Computed values

[B3LYP] skutterudite RhSb₃: cell length a = 9.429 Å [experiment: a = 9.232 Å (skutterudite, 298 K)]